First-principles data

We ran GGA-PBEsol on NbV2Zn3 in C2/m (at the lattice parameters of NbV2Al3) and found that its mean density of states in a window of roughly ±0.2 eV centred on E_F is 0.866 states/eV per atom.
When MgCu2Zn2O5 in R3m (on the lattice of MgCd2Zn2O5) is calculated with r²SCAN, the theoretical band-gap energy is 0.00 eV.